Relaxed structures from a DFT study of OH adsorbed on Ir(111) precovered with 3.9 CO per nm²

They can include metastable forms and reference structures, such as a clean host or a free molecule. Learned potentials proposed many of the starting structures, and made any amorphous part.

A slab (C4HIr96O5), relaxed in rev-vdW-DF2 with the first 64 atoms held:
106
Lattice="10.9144 0 0 -5.4572 9.4522 0 0 0 27.5" pbc="T T F"
Ir 1.364 0.788 6
Ir 4.093 0.788 6
Ir 6.822 0.788 6
Ir 9.55 0.788 6
Ir 0 3.151 6
Ir 2.729 3.151 6
Ir 5.457 3.151 6
Ir 8.186 3.151 6
Ir -1.364 5.514 6
Ir 1.364 5.514 6
Ir 4.093 5.514 6
Ir 6.822 5.514 6
Ir -2.729 7.877 6
Ir 0 7.877 6
Ir 2.729 7.877 6
Ir 5.457 7.877 6
Ir 0 0 8.228
Ir 2.729 0 8.228
Ir 5.457 0 8.228
Ir 8.186 0 8.228
Ir -1.364 2.363 8.228
Ir 1.364 2.363 8.228
Ir 4.093 2.363 8.228
Ir 6.822 2.363 8.228
Ir -2.729 4.726 8.228
Ir 0 4.726 8.228
Ir 2.729 4.726 8.228
Ir 5.457 4.726 8.228
Ir -4.093 7.089 8.228
Ir -1.364 7.089 8.228
Ir 1.364 7.089 8.228
Ir 4.093 7.089 8.228
Ir 0 1.575 10.456
Ir 2.729 1.575 10.456
Ir 5.457 1.575 10.456
Ir 8.186 1.575 10.456
Ir -1.364 3.938 10.456
Ir 1.364 3.938 10.456
Ir 4.093 3.938 10.456
Ir 6.822 3.938 10.456
Ir -2.729 6.301 10.456
Ir 0 6.301 10.456
Ir 2.729 6.301 10.456
Ir 5.457 6.301 10.456
Ir -4.093 8.665 10.456
Ir -1.364 8.665 10.456
Ir 1.364 8.665 10.456
Ir 4.093 8.665 10.456
Ir 1.364 0.788 12.684
Ir 4.093 0.788 12.684
Ir 6.822 0.788 12.684
Ir 9.55 0.788 12.684
Ir 0 3.151 12.684
Ir 2.729 3.151 12.684
Ir 5.457 3.151 12.684
Ir 8.186 3.151 12.684
Ir -1.364 5.514 12.684
Ir 1.364 5.514 12.684
Ir 4.093 5.514 12.684
Ir 6.822 5.514 12.684
Ir -2.729 7.877 12.684
Ir 0 7.877 12.684
Ir 2.729 7.877 12.684
Ir 5.457 7.877 12.684
Ir 0.005 0.007 14.901
Ir 5.463 0.007 14.9
Ir -1.349 2.365 14.917
Ir 1.354 2.354 14.911
Ir 4.109 2.357 14.906
Ir 6.815 2.361 14.923
Ir -2.725 4.725 14.877
Ir -0.015 4.717 14.944
Ir 2.734 4.712 14.897
Ir 5.485 4.719 14.946
Ir -1.347 7.084 14.901
Ir 1.356 7.072 14.902
Ir 4.108 7.075 14.902
Ir 6.811 7.085 14.9
Ir -2.724 9.448 14.889
Ir 2.732 9.44 14.874
Ir 8.203 1.496 17.037
Ir -2.719 6.346 17.038
Ir 2.744 1.563 17.069
Ir 1.398 3.926 17.07
Ir 4.077 3.932 17.072
Ir 6.861 3.944 17.105
Ir -1.386 3.952 17.106
Ir 2.74 6.284 17.068
Ir 1.392 8.65 17.056
Ir -4.067 8.663 17.058
Ir -1.37 8.669 17.059
Ir 4.083 8.654 17.057
Ir 0.015 1.556 17.316
Ir 5.468 1.556 17.314
Ir 0.017 6.296 17.305
Ir 5.461 6.299 17.309
O 8.191 3.969 18.812
C 0.03 1.552 19.155
C 5.461 1.554 19.154
C 0.02 6.309 19.15
C 5.481 6.314 19.153
H 8.194 3.105 19.278
O 0.025 1.559 20.313
O 5.475 1.562 20.311
O 0.019 6.307 20.305
O 5.498 6.313 20.309

A slab (C4HIr96O5), relaxed in rev-vdW-DF2 with the first 64 atoms held:
106
Lattice="10.9144 0 0 -5.4572 9.4522 0 0 0 27.5" pbc="T T F"
Ir 1.364 0.788 6
Ir 4.093 0.788 6
Ir 6.822 0.788 6
Ir 9.55 0.788 6
Ir 0 3.151 6
Ir 2.729 3.151 6
Ir 5.457 3.151 6
Ir 8.186 3.151 6
Ir -1.364 5.514 6
Ir 1.364 5.514 6
Ir 4.093 5.514 6
Ir 6.822 5.514 6
Ir -2.729 7.877 6
Ir 0 7.877 6
Ir 2.729 7.877 6
Ir 5.457 7.877 6
Ir 0 0 8.228
Ir 2.729 0 8.228
Ir 5.457 0 8.228
Ir 8.186 0 8.228
Ir -1.364 2.363 8.228
Ir 1.364 2.363 8.228
Ir 4.093 2.363 8.228
Ir 6.822 2.363 8.228
Ir -2.729 4.726 8.228
Ir 0 4.726 8.228
Ir 2.729 4.726 8.228
Ir 5.457 4.726 8.228
Ir -4.093 7.089 8.228
Ir -1.364 7.089 8.228
Ir 1.364 7.089 8.228
Ir 4.093 7.089 8.228
Ir 0 1.575 10.456
Ir 2.729 1.575 10.456
Ir 5.457 1.575 10.456
Ir 8.186 1.575 10.456
Ir -1.364 3.938 10.456
Ir 1.364 3.938 10.456
Ir 4.093 3.938 10.456
Ir 6.822 3.938 10.456
Ir -2.729 6.301 10.456
Ir 0 6.301 10.456
Ir 2.729 6.301 10.456
Ir 5.457 6.301 10.456
Ir -4.093 8.665 10.456
Ir -1.364 8.665 10.456
Ir 1.364 8.665 10.456
Ir 4.093 8.665 10.456
Ir 1.364 0.788 12.684
Ir 4.093 0.788 12.684
Ir 6.822 0.788 12.684
Ir 9.55 0.788 12.684
Ir 0 3.151 12.684
Ir 2.729 3.151 12.684
Ir 5.457 3.151 12.684
Ir 8.186 3.151 12.684
Ir -1.364 5.514 12.684
Ir 1.364 5.514 12.684
Ir 4.093 5.514 12.684
Ir 6.822 5.514 12.684
Ir -2.729 7.877 12.684
Ir 0 7.877 12.684
Ir 2.729 7.877 12.684
Ir 5.457 7.877 12.684
Ir 8.18 0.008 14.941
Ir 9.536 2.346 14.924
Ir 1.368 2.373 14.897
Ir 4.104 2.355 14.891
Ir 6.839 2.361 14.935
Ir 0.013 4.717 14.904
Ir 2.72 4.718 14.906
Ir 5.469 4.722 14.9
Ir 8.177 4.716 14.91
Ir -4.086 7.098 14.904
Ir -1.36 7.083 14.888
Ir 1.373 7.097 14.896
Ir 4.094 7.083 14.885
Ir -5.443 9.449 14.906
Ir -2.738 9.446 14.907
Ir 0.019 9.451 14.906
Ir 0.027 1.572 17.055
Ir 2.757 1.57 17.061
Ir 5.426 1.573 17.068
Ir 8.235 1.562 17.147
Ir -1.338 3.95 17.06
Ir 4.105 3.926 17.062
Ir -2.693 6.298 17.06
Ir -0.008 6.302 17.062
Ir 2.757 6.294 17.057
Ir 5.447 6.302 17.058
Ir 4.123 8.629 17.059
Ir -1.353 8.652 17.062
Ir 1.38 3.935 17.305
Ir 6.822 3.951 17.282
Ir 1.362 8.641 17.282
Ir -4.077 8.651 17.317
O 8.31 1.651 19.129
C 1.383 3.932 19.149
C 6.788 4.032 19.131
C 1.316 8.581 19.131
C -4.07 8.658 19.159
H 9.092 1.162 19.454
O 1.386 3.93 20.304
O 6.749 4.111 20.281
O 1.281 8.522 20.283
O -4.071 8.666 20.315

A slab (C4HIr96O5), relaxed in rev-vdW-DF2 with the first 64 atoms held:
106
Lattice="10.9144 0 0 -5.4572 9.4522 0 0 0 27.5" pbc="T T F"
Ir 1.364 0.788 6
Ir 4.093 0.788 6
Ir 6.822 0.788 6
Ir 9.55 0.788 6
Ir 0 3.151 6
Ir 2.729 3.151 6
Ir 5.457 3.151 6
Ir 8.186 3.151 6
Ir -1.364 5.514 6
Ir 1.364 5.514 6
Ir 4.093 5.514 6
Ir 6.822 5.514 6
Ir -2.729 7.877 6
Ir 0 7.877 6
Ir 2.729 7.877 6
Ir 5.457 7.877 6
Ir 0 0 8.228
Ir 2.729 0 8.228
Ir 5.457 0 8.228
Ir 8.186 0 8.228
Ir -1.364 2.363 8.228
Ir 1.364 2.363 8.228
Ir 4.093 2.363 8.228
Ir 6.822 2.363 8.228
Ir -2.729 4.726 8.228
Ir 0 4.726 8.228
Ir 2.729 4.726 8.228
Ir 5.457 4.726 8.228
Ir -4.093 7.089 8.228
Ir -1.364 7.089 8.228
Ir 1.364 7.089 8.228
Ir 4.093 7.089 8.228
Ir 0 1.575 10.456
Ir 2.729 1.575 10.456
Ir 5.457 1.575 10.456
Ir 8.186 1.575 10.456
Ir -1.364 3.938 10.456
Ir 1.364 3.938 10.456
Ir 4.093 3.938 10.456
Ir 6.822 3.938 10.456
Ir -2.729 6.301 10.456
Ir 0 6.301 10.456
Ir 2.729 6.301 10.456
Ir 5.457 6.301 10.456
Ir -4.093 8.665 10.456
Ir -1.364 8.665 10.456
Ir 1.364 8.665 10.456
Ir 4.093 8.665 10.456
Ir 1.364 0.788 12.684
Ir 4.093 0.788 12.684
Ir 6.822 0.788 12.684
Ir 9.55 0.788 12.684
Ir 0 3.151 12.684
Ir 2.729 3.151 12.684
Ir 5.457 3.151 12.684
Ir 8.186 3.151 12.684
Ir -1.364 5.514 12.684
Ir 1.364 5.514 12.684
Ir 4.093 5.514 12.684
Ir 6.822 5.514 12.684
Ir -2.729 7.877 12.684
Ir 0 7.877 12.684
Ir 2.729 7.877 12.684
Ir 5.457 7.877 12.684
Ir 0.004 0.009 14.9
Ir 2.728 -0.001 14.892
Ir -1.345 2.367 14.915
Ir 1.357 2.359 14.907
Ir 4.095 2.375 14.901
Ir 6.822 2.381 14.904
Ir -2.729 4.733 14.879
Ir -0.008 4.716 14.944
Ir 2.74 4.714 14.909
Ir -1.35 7.075 14.897
Ir 1.364 7.062 14.902
Ir 4.109 7.064 14.906
Ir 6.813 7.085 14.897
Ir 0.003 9.447 14.88
Ir 2.738 9.438 14.874
Ir 5.465 4.72 14.984
Ir 8.175 1.504 17.038
Ir -2.714 6.352 17.035
Ir 2.752 1.543 17.06
Ir 5.479 1.534 17.062
Ir 1.372 3.925 17.067
Ir 6.879 3.918 17.116
Ir -1.381 3.953 17.107
Ir 2.731 6.308 17.069
Ir -4.061 8.671 17.056
Ir -1.35 8.682 17.064
Ir 1.373 8.667 17.056
Ir 4.074 8.662 17.053
Ir 0.01 1.556 17.319
Ir 4.087 3.904 17.3
Ir 0.014 6.303 17.31
Ir 5.474 6.329 17.293
O 8.21 3.985 18.822
C 3.995 3.746 19.138
C 5.577 6.479 19.131
C 0.033 1.548 19.159
C 0.029 6.3 19.154
H 8.211 3.122 19.288
O 0.036 1.55 20.316
O 3.948 3.644 20.289
O 0.039 6.288 20.309
O 5.646 6.565 20.282

A slab (C4HIr96O5), relaxed in rev-vdW-DF2 with the first 64 atoms held:
106
Lattice="10.9144 0 0 -5.4572 9.4522 0 0 0 27.5" pbc="T T F"
Ir 1.364 0.788 6
Ir 4.093 0.788 6
Ir 6.822 0.788 6
Ir 9.55 0.788 6
Ir 0 3.151 6
Ir 2.729 3.151 6
Ir 5.457 3.151 6
Ir 8.186 3.151 6
Ir -1.364 5.514 6
Ir 1.364 5.514 6
Ir 4.093 5.514 6
Ir 6.822 5.514 6
Ir -2.729 7.877 6
Ir 0 7.877 6
Ir 2.729 7.877 6
Ir 5.457 7.877 6
Ir 0 0 8.228
Ir 2.729 0 8.228
Ir 5.457 0 8.228
Ir 8.186 0 8.228
Ir -1.364 2.363 8.228
Ir 1.364 2.363 8.228
Ir 4.093 2.363 8.228
Ir 6.822 2.363 8.228
Ir -2.729 4.726 8.228
Ir 0 4.726 8.228
Ir 2.729 4.726 8.228
Ir 5.457 4.726 8.228
Ir -4.093 7.089 8.228
Ir -1.364 7.089 8.228
Ir 1.364 7.089 8.228
Ir 4.093 7.089 8.228
Ir 0 1.575 10.456
Ir 2.729 1.575 10.456
Ir 5.457 1.575 10.456
Ir 8.186 1.575 10.456
Ir -1.364 3.938 10.456
Ir 1.364 3.938 10.456
Ir 4.093 3.938 10.456
Ir 6.822 3.938 10.456
Ir -2.729 6.301 10.456
Ir 0 6.301 10.456
Ir 2.729 6.301 10.456
Ir 5.457 6.301 10.456
Ir -4.093 8.665 10.456
Ir -1.364 8.665 10.456
Ir 1.364 8.665 10.456
Ir 4.093 8.665 10.456
Ir 1.364 0.788 12.684
Ir 4.093 0.788 12.684
Ir 6.822 0.788 12.684
Ir 9.55 0.788 12.684
Ir 0 3.151 12.684
Ir 2.729 3.151 12.684
Ir 5.457 3.151 12.684
Ir 8.186 3.151 12.684
Ir -1.364 5.514 12.684
Ir 1.364 5.514 12.684
Ir 4.093 5.514 12.684
Ir 6.822 5.514 12.684
Ir -2.729 7.877 12.684
Ir 0 7.877 12.684
Ir 2.729 7.877 12.684
Ir 5.457 7.877 12.684
Ir 1.367 2.368 14.899
Ir 4.097 2.356 14.886
Ir 6.83 2.368 14.902
Ir 9.554 2.353 14.889
Ir 0.017 4.721 14.905
Ir 2.723 4.723 14.907
Ir 5.472 4.724 14.905
Ir 8.177 4.719 14.907
Ir -4.09 7.099 14.907
Ir -1.36 7.079 14.889
Ir 1.375 7.099 14.906
Ir 4.098 7.096 14.916
Ir -2.735 9.449 14.9
Ir 2.739 9.436 14.943
Ir 5.459 9.438 14.938
Ir 0.015 9.45 14.898
Ir -0.006 1.592 17.061
Ir 2.756 1.572 17.056
Ir 5.443 1.579 17.058
Ir 8.207 1.589 17.061
Ir -1.351 3.926 17.066
Ir 4.106 3.919 17.064
Ir -2.7 6.287 17.061
Ir -0.01 6.294 17.062
Ir 2.745 6.277 17.061
Ir 5.459 6.279 17.062
Ir -1.35 8.652 17.054
Ir 4.104 8.658 17.162
Ir 1.376 3.926 17.314
Ir 6.834 3.926 17.316
Ir -4.05 8.652 17.274
Ir 1.345 8.651 17.279
C -3.938 8.671 19.123
C 1.242 8.672 19.127
O 4.12 8.73 19.146
C 1.389 3.928 19.157
C 6.838 3.93 19.159
H 4.064 7.822 19.505
O 1.401 3.933 20.313
O 6.84 3.934 20.314
O -3.834 8.677 20.272
O 1.148 8.678 20.277

A slab (C4HIr96O5), relaxed in rev-vdW-DF2 with the first 64 atoms held:
106
Lattice="10.9144 0 0 -5.4572 9.4522 0 0 0 27.5" pbc="T T F"
Ir 1.364 0.788 6
Ir 4.093 0.788 6
Ir 6.822 0.788 6
Ir 9.55 0.788 6
Ir 0 3.151 6
Ir 2.729 3.151 6
Ir 5.457 3.151 6
Ir 8.186 3.151 6
Ir -1.364 5.514 6
Ir 1.364 5.514 6
Ir 4.093 5.514 6
Ir 6.822 5.514 6
Ir -2.729 7.877 6
Ir 0 7.877 6
Ir 2.729 7.877 6
Ir 5.457 7.877 6
Ir 0 0 8.228
Ir 2.729 0 8.228
Ir 5.457 0 8.228
Ir 8.186 0 8.228
Ir -1.364 2.363 8.228
Ir 1.364 2.363 8.228
Ir 4.093 2.363 8.228
Ir 6.822 2.363 8.228
Ir -2.729 4.726 8.228
Ir 0 4.726 8.228
Ir 2.729 4.726 8.228
Ir 5.457 4.726 8.228
Ir -4.093 7.089 8.228
Ir -1.364 7.089 8.228
Ir 1.364 7.089 8.228
Ir 4.093 7.089 8.228
Ir 0 1.575 10.456
Ir 2.729 1.575 10.456
Ir 5.457 1.575 10.456
Ir 8.186 1.575 10.456
Ir -1.364 3.938 10.456
Ir 1.364 3.938 10.456
Ir 4.093 3.938 10.456
Ir 6.822 3.938 10.456
Ir -2.729 6.301 10.456
Ir 0 6.301 10.456
Ir 2.729 6.301 10.456
Ir 5.457 6.301 10.456
Ir -4.093 8.665 10.456
Ir -1.364 8.665 10.456
Ir 1.364 8.665 10.456
Ir 4.093 8.665 10.456
Ir 1.364 0.788 12.684
Ir 4.093 0.788 12.684
Ir 6.822 0.788 12.684
Ir 9.55 0.788 12.684
Ir 0 3.151 12.684
Ir 2.729 3.151 12.684
Ir 5.457 3.151 12.684
Ir 8.186 3.151 12.684
Ir -1.364 5.514 12.684
Ir 1.364 5.514 12.684
Ir 4.093 5.514 12.684
Ir 6.822 5.514 12.684
Ir -2.729 7.877 12.684
Ir 0 7.877 12.684
Ir 2.729 7.877 12.684
Ir 5.457 7.877 12.684
Ir 5.462 0.007 14.944
Ir -1.354 2.362 14.889
Ir 1.37 2.373 14.903
Ir 4.096 2.35 14.899
Ir 6.829 2.356 14.875
Ir 0.008 4.733 14.898
Ir 2.711 4.722 14.887
Ir 5.473 4.73 14.898
Ir 8.172 4.729 14.948
Ir -4.076 7.096 14.938
Ir -1.373 7.084 14.906
Ir 1.356 7.1 14.9
Ir 4.1 7.088 14.889
Ir -5.444 9.446 14.899
Ir -2.736 9.44 14.917
Ir 2.719 9.435 14.898
Ir 8.25 1.551 17.034
Ir 4.07 3.961 17.03
Ir -0.001 1.58 17.053
Ir 2.75 1.577 17.066
Ir 5.474 1.589 17.118
Ir -1.346 3.901 17.06
Ir 6.828 3.888 17.105
Ir 0.013 6.303 17.059
Ir 2.752 6.296 17.054
Ir 5.43 6.289 17.073
Ir 4.1 8.643 17.063
Ir -1.353 8.67 17.07
Ir 1.37 3.933 17.319
Ir -2.705 6.268 17.303
Ir -4.096 8.68 17.306
Ir 1.38 8.654 17.315
O 6.185 2.709 18.817
C -2.601 6.109 19.139
C -4.175 8.839 19.142
C 1.375 3.941 19.16
C 1.391 8.639 19.158
H 5.438 3.153 19.272
O 1.383 3.942 20.317
O -2.539 5.994 20.288
O 1.39 8.633 20.313
O -4.224 8.939 20.293

A slab (C4Ir96O4), relaxed in rev-vdW-DF2 with the first 64 atoms held:
104
Lattice="10.9144 0 0 -5.4572 9.4522 0 0 0 27.5" pbc="T T F"
Ir 1.364 0.788 6
Ir 4.093 0.788 6
Ir 6.822 0.788 6
Ir 9.55 0.788 6
Ir 0 3.151 6
Ir 2.729 3.151 6
Ir 5.457 3.151 6
Ir 8.186 3.151 6
Ir -1.364 5.514 6
Ir 1.364 5.514 6
Ir 4.093 5.514 6
Ir 6.822 5.514 6
Ir -2.729 7.877 6
Ir 0 7.877 6
Ir 2.729 7.877 6
Ir 5.457 7.877 6
Ir 0 0 8.228
Ir 2.729 0 8.228
Ir 5.457 0 8.228
Ir 8.186 0 8.228
Ir -1.364 2.363 8.228
Ir 1.364 2.363 8.228
Ir 4.093 2.363 8.228
Ir 6.822 2.363 8.228
Ir -2.729 4.726 8.228
Ir 0 4.726 8.228
Ir 2.729 4.726 8.228
Ir 5.457 4.726 8.228
Ir -4.093 7.089 8.228
Ir -1.364 7.089 8.228
Ir 1.364 7.089 8.228
Ir 4.093 7.089 8.228
Ir 0 1.575 10.456
Ir 2.729 1.575 10.456
Ir 5.457 1.575 10.456
Ir 8.186 1.575 10.456
Ir -1.364 3.938 10.456
Ir 1.364 3.938 10.456
Ir 4.093 3.938 10.456
Ir 6.822 3.938 10.456
Ir -2.729 6.301 10.456
Ir 0 6.301 10.456
Ir 2.729 6.301 10.456
Ir 5.457 6.301 10.456
Ir -4.093 8.665 10.456
Ir -1.364 8.665 10.456
Ir 1.364 8.665 10.456
Ir 4.093 8.665 10.456
Ir 1.364 0.788 12.684
Ir 4.093 0.788 12.684
Ir 6.822 0.788 12.684
Ir 9.55 0.788 12.684
Ir 0 3.151 12.684
Ir 2.729 3.151 12.684
Ir 5.457 3.151 12.684
Ir 8.186 3.151 12.684
Ir -1.364 5.514 12.684
Ir 1.364 5.514 12.684
Ir 4.093 5.514 12.684
Ir 6.822 5.514 12.684
Ir -2.729 7.877 12.684
Ir 0 7.877 12.684
Ir 2.729 7.877 12.684
Ir 5.457 7.877 12.684
Ir 0.006 0.008 14.907
Ir 5.463 0.008 14.907
Ir -1.349 2.359 14.908
Ir 1.356 2.356 14.911
Ir 4.108 2.358 14.907
Ir 6.813 2.356 14.911
Ir 0.006 4.734 14.907
Ir 2.733 4.718 14.892
Ir 5.464 4.734 14.907
Ir 8.19 4.717 14.892
Ir -1.349 7.084 14.908
Ir 1.356 7.082 14.91
Ir 4.108 7.084 14.908
Ir 6.814 7.083 14.91
Ir -2.725 9.444 14.892
Ir 2.733 9.444 14.891
Ir 2.744 1.559 17.065
Ir 8.201 1.558 17.066
Ir -1.375 3.937 17.065
Ir 1.394 3.93 17.063
Ir 4.082 3.937 17.065
Ir 6.851 3.93 17.064
Ir -2.714 6.286 17.066
Ir 2.743 6.285 17.066
Ir -4.064 8.656 17.063
Ir -1.375 8.662 17.064
Ir 1.393 8.657 17.063
Ir 4.082 8.663 17.065
Ir 0.012 1.564 17.308
Ir 5.469 1.564 17.308
Ir 0.012 6.29 17.308
Ir 5.47 6.29 17.308
C 0.026 1.56 19.152
C 5.467 1.56 19.152
C 0.019 6.299 19.153
C 5.482 6.301 19.153
O 0.038 1.556 20.307
O 5.464 1.556 20.307
O 0.024 6.307 20.308
O 5.491 6.31 20.308
